Calculated properties

According to PET-OMat-S (machine-learned potential), a Co_Ni center in LaPdNi₃B in P6/mmm, No. 191 (substituted fraction x = 1/18) has an energy of substitution of 0.3 eV.
According to Stillinger-Weber (force field), Zn₅CdS₂SeTe₃ in Cm, No. 8 has a compression modulus of 74 GPa.